Calculated properties

formula, space group, method, volume [Å³ per atom]
Nb2Os3Sn2, R3m, PET-OMat-S+D3(BJ) (machine-learned potential), 17.7